Simulation summary

r2SCAN+rVV10 predicts that BaSb<sub>2</sub> (space group No. 11) has a formation energy per atom of -0.90 eV per atom.
DFT-r2SCAN predicts that Au<sub>7</sub>ZnAl<sub>2</sub> (space group No. 139) has a formation energy per atom of -0.23 eV per atom.
rev-vdW-DF2 gives (NSeS)(NS<sub>2</sub>)<sub>7</sub>(AsF<sub>6</sub>)<sub>8</sub> (space group No. 8) a formation energy per atom of -1.45 eV per atom.
HSEsol predicts that CaMg<sub>8</sub>Hg<sub>15</sub>Cd<sub>8</sub>S<sub>32</sub> (space group No. 82) has a formation energy per atom of -0.77 eV per atom.
rev-vdW-DF2 predicts that ZrSnTe<sub>4</sub> (space group No. 36) has a formation energy per atom of -0.54 eV per atom.
DFT-r2SCAN gives Ag<sub>16</sub>Mg<sub>7</sub>BeGe<sub>8</sub>O<sub>32</sub> (space group No. 82) (nonmagnetic calculation) a formation energy per atom of -1.48 eV per atom.
DFT-PBEsol predicts that CsIr<sub>2</sub>O<sub>6</sub> (space group No. 227) has a formation energy per atom of -1.01 eV per atom.
DFT-r2SCAN gives KCdAs (space group No. 129) a formation energy per atom of -0.56 eV per atom.
DFT-r2SCAN predicts that Ba2CdO3 (space group C2/c) has a formation energy per atom of -2.27 eV per atom.
DFT-r2SCAN gives TiPt<sub>7</sub> (space group No. 139) a formation energy per atom of -0.51 eV per atom.
DFT-r2SCAN predicts that NaBa3Ir2O9 (space group P63/mmc) has a formation energy per atom of -1.97 eV per atom.
r2SCANh gives Ti<sub>7</sub>Sn<sub>16</sub>SiO<sub>32</sub> (space group No. 23) a formation energy per atom of -2.17 eV per atom.
DFT-r2SCAN gives rock-salt CaSe a formation energy per atom of -2.32 eV per atom. When CaSe (Fm-3m) is measured, the formation enthalpy is -383.1 kJ/mol (powder, 298.15 K, recalculated from old calorimetry, sample of doubtful quality, solution calorimetry).
DFT-r2SCAN gives Mo<sub>5</sub>GeB<sub>2</sub> (space group No. 140) a formation energy per atom of -0.31 eV per atom.
DFT-r2SCAN predicts that Cd<sub>4</sub>SiS<sub>6</sub> (space group No. 9) has a formation energy per atom of -0.81 eV per atom.
r2SCAN+rVV10 gives huntite-type TmAl<sub>3</sub>(BO<sub>3</sub>)<sub>4</sub> a formation energy per atom of -3.14 eV per atom.
DFT-r2SCAN predicts that KLaSiO<sub>4</sub> (space group No. 62) has a formation energy per atom of -3.19 eV per atom.
DFT-HSE06 predicts that Cu<sub>3</sub>In<sub>2</sub>GaSe<sub>6</sub> (space group No. 5) has a formation energy per atom of -0.60 eV per atom.
DFT-r2SCAN gives ScCoGe2 (space group Pbam) a formation energy per atom of -0.52 eV per atom.
DFT-r2SCAN predicts that PbCd<sub>2</sub>Cl<sub>6</sub> (space group No. 162) has a formation energy per atom of -1.37 eV per atom.
DFT-r2SCAN predicts that K<sub>3</sub>SiTe<sub>3</sub> (space group No. 12) has a formation energy per atom of -0.99 eV per atom.
DFT-r2SCAN gives Ni<sub>4</sub>Si (space group No. 87) a formation energy per atom of -0.29 eV per atom.
r2SCAN+U predicts that Lu<sub>24</sub>Cu<sub>23</sub>ScO<sub>72</sub> (space group No. 2) has a formation energy per atom of -2.31 eV per atom.
r2SCAN+rVV10 predicts that CaRhCu (space group No. 62) has a formation energy per atom of -0.14 eV per atom.
r2SCAN+rVV10 predicts that SiTeS (space group C2/m) has a formation energy per atom of -0.38 eV per atom.
DFT-r2SCAN predicts that HfNbGaC (space group No. 186) has a formation energy per atom of -0.74 eV per atom.
r2SCAN+rVV10 gives PtSb<sub>7</sub>Te<sub>16</sub>F<sub>48</sub> (space group No. 1) a formation energy per atom of -1.92 eV per atom.
DFT-r2SCAN predicts that CsPd<sub>2</sub>Te<sub>3</sub> (space group No. 164) has a formation energy per atom of -0.66 eV per atom.
r2SCAN+U+rVV10 predicts that ZnMnO3 (space group R-3) has a formation energy per atom of -1.83 eV per atom.
DFT-HSE06 gives Y<sub>6</sub>WO<sub>12</sub> (space group No. 148) a formation energy per atom of -3.46 eV per atom. When Y6WO12 (R-3) is measured, the formation enthalpy is -6694 kJ/mol.
DFT-r2SCAN predicts that AuHf<sub>8</sub>Zr<sub>7</sub>O<sub>32</sub> (space group No. 1) has a formation energy per atom of -3.49 eV per atom.
DFT-HSE06 predicts that Ba<sub>2</sub>Sb<sub>2</sub>O<sub>7</sub> (space group No. 74) has a formation energy per atom of -2.06 eV per atom.